(2×1)-reconstructed Si(100) surface with one H per dimer atom, of which 3.4 per nm² are then replaced with I, recoil ejection of I from the surface, kick along the outward normal to the I atom, which has 1 I-Si bond to the surface and is outermost, 1.18 nm² cell at 0 K, one trajectory after a recoil of 4.355 eV
functional: r2SCAN molecular dynamics
out-of-plane kinetic energy of the iodine atom at 20.59 fs: 3.71 eV
out-of-plane kinetic energy of the iodine atom at 42.59 fs: 2.75 eV
out-of-plane kinetic energy of the iodine atom at 71.19 fs: 1.74 eV
out-of-plane kinetic energy of the iodine atom at 106.39 fs: 0.94 eV
out-of-plane kinetic energy of the iodine atom at 152.59 fs: 0.59 eV